First-principles data

Formula; Space group; System; Theory; Remark; Work function Φ [eV]
Zr₆VGa₂; No. 189; (101̄0) face, d_slab = 19.6 Å; PBEsol; -; 3.65
ScGe₂; No. 63; (100) face, d_slab = 3.9 Å; LDA; -; 4.34
Ir₈Pd; No. 139; (001) face, d_slab = 5.7 Å; r2SCAN; -; 5.41
Mn₅Ir; No. 189; (101̄0) face, d_slab = 3.8 Å; PBEsol; doubtful; 4.20
Au2Cu; -; (001) film, about 11 Å thick, with Ag for the outermost Au; HISS; -; 4.20
YbIn₃; -; thin (111)-oriented layer, around 8 angstroms thick, outermost indium swapped out for gallium; HSE06; -; 3.27
MoPt₂; No. 71; (100) face, d_slab = 8.2 Å; r2SCAN; -; 4.92
TiNiZnIn; No. 216; (110) face, d_slab = 6.6 Å; PBEsol; -; 4.57
TiV₅; No. 12; (110) face, d_slab = 3.6 Å; r2SCAN; -; 4.01
LaY₄Au₅; -; thin (110)-oriented layer, around 10 angstroms thick, outermost gold swapped out for silver; PBEsol; -; 3.28
VFe₂Pt₃; -; thin (110)-oriented layer, thickness ≈ 8 Å, indexed as {110} in the underlying tetragonal cell, Os substituted for the outermost Fe; r2SCAN; doubtful; 5.06
Cs₂TlMnCl₆; No. 225; (110) face, d_slab = 11.2 Å; LDA; -; 5.33